Calculations on SnIn₅Y₂ (space group Pbam) with r2SCAN+D3(BJ)-ATM yield an electronic density of states near the Fermi level (within about 0.4 eV) of 0.397 states/eV per atom. Calculations on Cu₈Au₇V (space group C2/m) (far pair) with DFT-LDA (remark: doubtful: it includes the strain energy of another functional's geometry) yield an energy of the pair relative to the two isolated defects of -0.132 eV. Calculations on the (101) face of Au₂Ti (space group I4/mmm) (15.8 Å film) with vdW-DF2 yield a net spin moment of 0.2 Bohr magnetons per atom. With r2SCAN+rVV10, we obtain for the (110) face of Co₂Ti₃ (space group P4/mmm) (6.2 Å film) (remark: doubtful) an electronic density of states near the Fermi level (within about 0.2 eV) of 0.684 states/eV per atom, a spin polarization P close to the Fermi level of -2.83 % and a largest atomic spin magnetic moment of 1.351 μ_B. Calculations on LaYbH2O4 (space group Pm) with TPSS (remark: doubtful) yield an orientationally averaged effective hole mass (harmonic average) of 2.056 m_e. With PET-OMAD-S (machine-learned potential), we obtain for the (010) face of SnTiSb (space group Fddd) (12.1 Å film) a surface formation energy of 1.0 J/m2. Calculations on a neutral V_B center in W₃B (space group Cmcm) (24-atom cell) with GGA-PBEsol yield an electronic density of states near the Fermi level (within about 0.4 eV) of 0.584 states/eV per atom. With HSE, we obtain for the (112̄0) face of Ca₄Sr₂Ba (space group P3m1) (6.0 Å film) a theoretical bandgap of 0.0 eV. With optB88-vdW, we obtain for a (101) film of Sr2Ag (about 10 Å thick) an electronic density of states near the Fermi level (within about 0.2 eV) of 0.828 states/eV per atom. Calculations on the (101̄0) face of Ni₅Mo (space group P6̄2m) (15.1 Å film) with DFT-LDA yield an electronic density of states near the Fermi level (within about 0.2 eV) of 1.182 states/eV per atom. With PET-OMat-S (machine-learned potential), we obtain for Sn₂Ir₃Ti₂ (space group R3m) (remark: doubtful: the cell is unstable against strain in DFT) an elastic tensor component C44 of 54.72 GPa, a Poisson's ratio (Voigt–Reuss–Hill average) of 0.348, an aggregate compressional wave velocity VP of 4.519 km/s, an aggregate shear-wave velocity VS of 2.183 km/s and a Debye temperature from elastic wave velocities of 280.6 K. Calculations on a Ru_Pt center in Cu₃Pt (space group Pm3̄m) (1 in 8) with PET-OMat-S (machine-learned potential) yield an energy of substitution of 1.8 eV. Calculations on Ba₂SeH₂ (space group P3̄m1) with r²SCAN yield an electron effective mass of 0.66 m_e. With r2SCAN+SOC, we obtain for a neutral V_Ti center (site 2 of 3) in Hf₂Ti₅C₂N₅ (space group C2/m) (42-atom cell) an electronic density of states near the Fermi level (within about 0.4 eV) of 0.283 states/eV per atom. Calculations on a neutral Sn-on-Br antisite (2-fold site) in SnBr2 (space group P63/m) (36-atom cell, Sn-rich) with rVV10 yield an E_f of 1.8 eV. Calculations on the (110) surface of V2AgO6 (space group P-1) (9.9 Å film) with GGA-PBEsol yield a surface formation energy of 0.4 J/m2.